DFT results

PBEsol gives Ta self-diffusion along the Σ3 (112)[1-10] symmetric tilt grain boundary in bcc Ta (remark: the same calculation in r2SCAN missed its lab check) a formation energy of the Ta vacancy of 2.75 eV and a formation energy of the Ta self-interstitial of 4.06 eV.